DFT results

amorphous Si4O5N2, reaction Si-N + H2O → Si-OH + H-N of one molecule with one Si-N bond, at one 1.73 Å bond picked as typical, with the attacked Si bonded to 2 O and 2 N, and the leaving N to 3 Si at angles of 131° and 131° to the bond by PBE0-D3(BJ) on r2SCAN+rVV10 geometries (remark: a learned potential made the glass; the attacked bond doesn't fully break) -> calculated cell bandgap at the Γ point after the reaction 5.95 eV
NaCl-type GaN with 8.33% Mg and 8.33% Ti substitution on the cation sublattice, stress-free, one quasi-random Ga40Mg4Ti4N48 cell by r2SCAN (remark: not checked against measurements) -> a lattice parameter 4.232 angstrom
W(110) (clean surface), F atom (bonded to 2 W of the surface) of reacted ClF3 (split into Cl (on W) and 3 × F (on W)), coverage 0.88 per nm² by r2SCAN+rVV10 (remark: other products may be lower) -> shortest F–W bond length to the surface 2.11 angstrom, distance from F to the farthest surface W atom bonded to it 2.12 angstrom, perpendicular height above the outermost heavy atom of the adsorbate-free substrate 1.6 angstrom
interstitial O at the (211) twin boundary in θ-CuAl2, 1.36 solute atoms per nm² by RPBE (remark: not checked against measurements; may include another fault beside the boundary) -> segregation energy at the most favourable site relative to the corresponding bulk CuAl2 site, negative if bound -0.39 eV